DFT results

formula; space group; method; minimum anti-site pair energy [eV]
Ag2CdSiS4; I-42m; r2SCAN; 0.23
CuAu-I ordered InGaAs2; P-4m2; r2SCAN; -0.10